DFT-HSE06 predicts that Be_{Si} in 4H-silicon carbide (space group P6_3mc) (4H polytype, charge -1, spin 1/2, on the hexagonal site of Si, about Cs symmetry, nucleus: Be with 3 C at 1.82 to 1.83 Å, part of the defect, 2.29 Å from the atom with the most spin) has a smallest-magnitude principal ⁹Be hyperfine value of -0.20 MHz, a middle in absolute value of the three ⁹Be principal hyperfine couplings of 3.96 MHz and a principal ⁹Be hyperfine coupling largest in magnitude of 4.07 MHz.